HfTaS2Se2 (P2/m) by r²SCAN+D3(BJ) => calculated band gap E_g 0.00 eV
AsAuO3(100) surface (C2/m, No. 12), 4.8 Å film by HLE17 => calculated band gap E_g 1.44 eV
Ba3Ga4Si2(110) surface (C2/m, No. 12), 4.0 Å film by r²SCAN => calculated band gap E_g 0.00 eV
Ir3W, (100) thin film, about 9 Å thick ({0001} on the underlying hexagonal axes), with Rh for the outermost Ir by HSE06 => calculated band gap E_g 0.00 eV
BCoLaN(100) surface (P4/nmm, No. 129), 9.2 Å film by HSEsol+SOC => calculated band gap E_g 0.00 eV
Rb2AgTaS4 (Fddd), (010) surface, 6.8 Å film by HSEsol => calculated band gap E_g 3.32 eV
Ru2Si4Zr3(010) surface (C2/m, No. 12), 8.0 Å film by PBEsol => calculated band gap E_g 0.00 eV
CaGaPt2Si(100) surface (P4/nmm, No. 129), 6.2 Å film by HSE12s => calculated band gap E_g 0.00 eV
AcBr2I (Cmcm), (110) surface, 8.9 Å film by HSE06 => calculated band gap E_g 3.86 eV
GaLa3Zn2(100) surface (Cmmm, No. 65), 5.2 Å film by HSE06 => calculated band gap E_g 0.00 eV
GeRh2SiSr(110) surface (P4/nmm, No. 129), 6.3 Å film by HSE06 => calculated band gap E_g 0.00 eV
CoGe2In3Sc3(10-10) surface (P-62m, No. 189), 18.2 Å film by LDA => calculated band gap E_g 0.00 eV
Al2CaPo4 (I422, No. 97) by RS-DDH => calculated band gap E_g 1.26 eV
Al3Ge2Hf3Pt(10-10) surface (P-62m, No. 189), 5.9 Å film by HSE12s => calculated band gap E_g 0.00 eV
As2PtY2, (11-20) thin film, about 8 Å thick (on the ordered crystal's own axes) by HSE06 => calculated band gap E_g 0.41 eV
RuTa4W(110) surface (P4/mmm, No. 123), 9.0 Å film by r²SCAN+SOC => calculated band gap E_g 0.00 eV
Hf2S6Sn (P-31m, No. 162), 2D sheet, 3 layers by rVV10 => calculated band gap E_g 0.50 eV
Sr3Ca5 (R-3m), (11-20) surface, 4.0 Å film by r²SCAN => calculated band gap E_g 0.00 eV
LaIr4Ge6 (I-42m), (001) surface, 8.9 Å film by HSE06 => calculated band gap E_g 0.00 eV
Sn5Ge3O8 (Pmm2), sheet, 1 layer by LDA => calculated band gap E_g 1.29 eV
IrTe5, (010) thin film, about 8 Å thick, with S for the outermost Te by PBEsol => calculated band gap E_g 0.00 eV
Pt4RhV5 (P4/mmm, No. 123) by HSE06 => calculated band gap E_g 0.00 eV
Ag2SrTe2(110) surface (C2/c, No. 15), 9.7 Å film by r²SCAN+D3(BJ)-ATM => calculated band gap E_g 1.38 eV
In2N3Sc(010) surface (Immm, No. 71), 7.0 Å film by r²SCAN => calculated band gap E_g 0.91 eV